With r²SCAN, we obtain for an O vacancy holding one H in amorphous InGaZnO4 (charge +1, with H bonded to Zn at 1.90 Å, In at 1.91 Å, and 2.70 Å from the nearest O) (remark: a learned potential made the glass; this method's wavenumbers just missed their lab check) a highest harmonic vibrational frequency of H of 1209 1/cm and a Bader charge of H of -0.45 e.